First-principles data

With GGA-PBE, we obtain for a (100)-oriented ZrSi<sub>3</sub>O<sub>8</sub> surface (Cmmm) (film thickness 9.1 Å) a conduction band minimum below the vacuum level of 4.82 eV.

Experiment gives BN (cubic, F-43m) an electron affinity of -0.3 eV. With r²SCAN, we obtain for a freestanding sheet of BN (boron nitride) (Fmm2) (1-layer) a conduction band minimum below the vacuum level of 0.80 eV.

Calculations on the (001) surface of KNaTe (Pnma) (9.4 Å film) with GGA-PBEsol yield a conduction band minimum below the vacuum level of 1.70 eV.

With GGA-PBEsol, we obtain for the (110) surface of HfSnS4 (Imma) (10.2 Å film) a conduction band minimum below the vacuum level of 5.09 eV.

Calculations on the (100) surface of In5N4As (Imm2) (7.3 Å film) with AM05 yield a conduction band minimum below the vacuum level of 4.29 eV.

With PBE+D3(BJ), we obtain for a sheet of YScCl6 (R3) (2 layers) (remark: doubtful: the reference from which the result counts may be unsound) a conduction band minimum below the vacuum level of 4.11 eV.

Calculations on a (11-20) surface slab of AlBN<sub>2</sub> (thickness ≈ 7 Å, P substituted for the outermost N) with HSE06@PBE yield a conduction band minimum below the vacuum level of 3.28 eV.

Calculations on a (010)-oriented surface of scotlandite (lead sulfite) (film thickness 5.3 Å) with GGA-PBEsol yield a conduction band minimum below the vacuum level of 2.92 eV.

Calculations on a (010)-oriented ZnCd<sub>3</sub>SSe<sub>3</sub> surface (Cm) (film thickness 10.4 Å) with WC yield a conduction band minimum below the vacuum level of 4.15 eV.

Calculations on a (0001)-oriented α-quartz beryllium fluoride surface (P3<sub>1</sub>21) (film thickness 7.0 Å) with PBE+D3 yield a conduction band minimum below the vacuum level of 2.48 eV.

Calculations on a (001)-oriented surface of ZrS<sub>2</sub> (zirconium disulfide) (P2<sub>1</sub>/c) (film thickness 6.2 Å) with r²SCAN yield a conduction band minimum below the vacuum level of 5.19 eV.

Calculations on a (001)-oriented monoclinic zinc diphosphide surface (film thickness 7.4 Å) with HSE06@PBE (remark: doubtful: the step to a band edge, which was taken from another method's bands, may not hold here) yield a conduction band minimum below the vacuum level of 4.75 eV.

Calculations on a (001)-oriented ordered Ge<sub>0.5</sub>Si<sub>0.5</sub>O<sub>2</sub> surface (P2<sub>1</sub>) (film thickness 21.1 Å) with PBE0@PBE yield a conduction band minimum below the vacuum level of 4.30 eV.

With PW91, we obtain for a (111)-oriented antifluorite magnesium germanide surface (Fm-3m) (film thickness 11.0 Å) a conduction band minimum below the vacuum level of 2.76 eV.

Calculations on a (001)-oriented Zn<sub>2</sub>CuAs<sub>2</sub>O<sub>8</sub> surface (P-1) (film thickness 12.6 Å) with r²SCAN+D3(BJ) yield a conduction band minimum below the vacuum level of 6.07 eV.

With vdW-DF-cx, we obtain for a freestanding sheet of 1T-hafnium disulfide (P-3m1) (1-layer) a conduction band minimum below the vacuum level of 5.15 eV.